First-principles data

## HfZr2S6 [#12]
AM05 results
remark: doubtful: it includes the strain energy of another functional's geometry
energy of mixing from ZrS2 and HfS2 in the C2/m structure: -0.122 meV/atom